GGA-PBEsol predicts that Ti5Si3 in P63/mcm has a reflectance at 589 nm of 56.40 %, a n(589 nm) of 2.996, a k at 589 nm of 3.394, a n(193 nm) of 2.159 and a k at 193 nm of 2.426. SG4 predicts that HgZn2Te3 in Imm2 has a m$_e$* of 0.04 m_0. PET-MAD-S 1.6+D3(BJ) (machine-learned potential) predicts that AlSeCl in Pmmn (at p = 1.5 GPa) has a mean atomic volume of 20.5 A^3/atom. PBEsol+DMFT predicts that the Sr-Mn-Pb compound SrMnPb in P4/nmm (remark: not the ground state) has a maximum long-time d-shell magnetic moment in the paramagnetic phase of 3.745 Bohr magnetons and a maximum equal-time d-shell moment of 3.835 Bohr magnetons. As measured, BaSi2 (Pnma) has a formation enthalpy of -36.6 kcal/mol (298 K). PBEsol+D3(BJ) predicts that trigonal BaSi2 in P-3m1 has an E$_f$ of -0.49 eV per atom. r²SCAN gives SnCd$_2$STe$_2$ in P$\bar{3}$m1 (keeping the SnGe$_2$STe$_2$ lattice) a nearest-neighbor distance averaged over all atoms of 2.915 Å and an average nearest-neighbor distance at the 6-coordinate Cd site of 2.903 Å. GGA-PBEsol gives the Ti-Ni-Al compound Ti$_6$NiAl in Pm$\bar{3}$ (+1% (001) biaxial strain, out-of-plane dimension fixed) a density of states N(E) averaged over approximately E$_F$ ± 0.2 eV of 1.388 states/eV per atom, a strain-induced change in total energy of 2.789 meV/atom and an average in-plane stress (tensile positive) of 2.821 GPa. HSE gives Fe3CoPtNi7 in Pmmm (+1% biaxial strain in the (001) plane) a mean atomic volume of 11.8 A^3/atom. r²SCAN predicts that the barium rhodium zinc selenide Ba$_2$RhZnSe$_6$ in Fm$\bar{3}$m has an E$_f$ of -0.96 eV per atom. GGA-PBEsol gives the vanadium hafnium tantalum silicide VHf$_2$TaSi$_4$ in Pmmm (at p = 6 GPa) a mean atomic volume of 14.9 A^3/atom. r²SCAN gives the strontium nickel platinum silicide Sr$_2$NiPt$_3$Si$_4$ in P$\bar{4}$m2 a mean atomic volume of 17.9 A^3/atom. PBEsol+D3 predicts that ordered Mg$_{0.5}$Hg$_{0.5}$GeP$_2$ in I$\bar{4}$ (uniaxial [001] strain of -1.2%) has an orientationally averaged effective hole mass (harmonic average) of 0.260 m_0, a strain-induced change in total energy of 0.502 meV/atom and a uniaxial stress (tension positive) of -0.598 GPa. vdW-DF-cx predicts that the nickel sulfide NiS$_2$ in P$\bar{3}$m1 has a C$_{13}$ of 38.76 GPa, a C$_{33}$ of 74.03 GPa, a C$_{44}$ of 29.17 GPa and a Voigt-Reuss-Hill Poisson ratio ν$_{VRH}$ of 0.266. HSE gives the vanadium oxide V$_4$O$_9$ in Pnma (uniaxial [010] strain of +1.5%) a largest atomic spin magnetic moment of 0.825 Bohr magnetons. GGA-PBEsol gives PtCuPTe2 in Cmc21 (+1% biaxial strain in the (100) plane) a density of states N(E) averaged over approximately E$_F$ ± 0.2 eV of 0.256 states/eV per atom, a strain-induced change in total energy of 2.105 meV/atom and an average in-plane stress (tensile positive) of 1.567 GPa. MACE-MPA-0 (machine-learned potential) predicts that the W-Fe-Ni compound WFe$_2$Ni in P4/mmm has a bulk modulus B$_0$ of 267 GPa.